Calculated properties

## β-Si₃N₄ (P6₃/m), (Mg(Si)–Hf(Si)) defect complex, charge -1, C1 but nearly Cs symmetry
PBEsol at r2SCAN's lattice results
mean Mg–N distance (defect Mg to 3 N neighbours): 1.921 Å